Simulation summary

We ran WC+SOC on fluorite ceria (remark: doubtful) and found that its electron effective mass is 3.37 m_0.
We ran MS2 on RbO3Cl in R3m and found that its electron effective mass is 1.16 m_0.